Calculated properties

crystal  space group  case  theory  result
AgCuHgS4Sn  I-4, tetragonal  under biaxial strain of +0.75% in the (001) plane  HSE06  theoretical smallest direct gap 0.851 eV; energy relative to the unstrained cell 0.437 meV/atom; mean in-plane stress, positive in tension 0.466 GPa
AsRhTe  Pca2_1, orthorhombic  -  DD-RSH-CAM+SOC  theoretical band gap 0.66 eV